* trigonal Re2MoS5Te (P3m1, trigonal): HSE06+D3(BJ) N(E) within ~0.2 eV of EF 0.326 states/eV per atom, DOS spin polarization near EF 18.87 %, largest single-site spin moment (m_max) 0.764 μ_B
* hexagonal NaAgLiSb (P63mc, hexagonal), -0.5% isotropic strain within the (0001) plane: GGA-PBEsol (remark: without LO-TO splitting) top zone-centre optical mode 341 cm^-1